Simulation summary

Calculations on a substitutional P impurity at the O site in rutile tin dioxide with DD-RSH-CAM (remark: this charge state isn't settled) yield a d<sub>min</sub>(P–O), q = +7 of 1.52 Å and a P off-site displacement, q = +7 of 1.80 Å.